Formula, Space group, Theory, Heat of formation [eV/atom]
GeH₃Cl, Cmc2₁, r2SCAN+D4, -0.25